Calculated properties

bare Cu(111) slab, reaction [C4H9S]* + Hf(NMe2)4 → NMe2* + [C4H9S]Hf(NMe2)3 (Hf(NMe2)4 = tetrakis(dimethylamido)hafnium) at a full inhibitor layer of butanethiol (bound by BuSH → C4H9S* + ½ H2; 6.1 per nm²), 1.48 nm² cell / optB88-vdW//r2SCAN+rVV10 (remark: not checked against measurements; a surface atom is drawn up, over an unknown barrier; an inhibitor lifts off the surface, over an unknown barrier; includes a rearrangement of the surface; the top may be a constrained point on the way into the layer) / transition-state energy (relative to the separated reactants) 1.99 eV